DFT results

At the r²SCAN+rVV10 level, rock-salt PbTe (+1.2% strain applied along the [111] axis) shows an energy relative to the unstrained cell of 0.594 meV/atom and a uniaxial stress, positive in tension of 0.500 GPa.